First-principles data

[BiCl$_2$(OH)(H$_2$O)$_2$] (solvent: water), square pyramidal, singlet by B3LYP-D4/C-PCM with 12 explicit outer waters => mean bond length from Bi to Cl 2.681 Å, mean bond length from Bi to hydroxide 2.142 Å, mean bond length from Bi to water 2.511 Å, number of hydrogen bonds donated to the outer waters 5, number of hydrogen bonds accepted from the outer waters 4